With PET-OMAD-S (machine-learned potential), we obtain for trigonal Au5Sn4Bi in P3m1 an average volume per atom of 23 Å3/atom. Calculations on monoclinic CaSrO4 in C2/m (under an applied pressure of 12 GPa) with PET-MAD-S 1.6 (machine-learned potential) yield an average volume per atom of 12 Å3/atom. With r2SCAN+rVV10, we obtain for tetragonal CO2 in P42/mnm (under an applied pressure of 6 GPa) a mass density of 2.301 g/cm3, an average nearest-neighbor distance of 1.158 Å and a shortest C–X distance (X any atom) of 1.158 Å. As measured, CO2 (solid, Pa-3) at ambient pressure has a density of 1.53 g/cm³. Calculations on Mo3ZrS7Te in Pm with rev-vdW-DF2 yield a density of states N(E) averaged over approximately E_F ± 0.4 eV of 0.367 states/eV per atom. Calculations on orthorhombic TiCo2PtAl2 in Amm2 with PET-OMat-S (machine-learned potential) yield a Voigt–Reuss–Hill shear modulus of 60.84 GPa, a polycrystalline Young's modulus (Hill) of 162.2 GPa, a ν (Hill average) of 0.333, an aggregate compressional wave velocity V_P of 5.314 km s⁻¹, an isotropic aggregate V_S of 2.659 km s⁻¹ and a Debye temperature Θ_D from the average sound velocity of 374.4 K. With DFT (r2SCAN), we obtain for tetragonal BaRuPF in P4/nmm a unit cell dimension a of 4.082 Å, a lattice constant c of 9.362 Å, a mass density of 6.139 g/cm3, an average nearest-neighbor distance of 2.471 Å, a shortest center-to-vertex distance in the F coordination polyhedron of 2.608 Å and a distance from fluorine to the furthest atom in its first coordination sphere of 2.886 Å. Calculations on tetragonal MgIr2Sn2 in P4/nmm with hybrid DFT (HSE06) yield a lowest optical phonon frequency at Γ (imaginary shown as negative) of -26.60 cm^-1. Calculations on tetragonal KCuC2 in P4/mmm with DFT (PBEsol) yield a k (193 nm) of 0.427.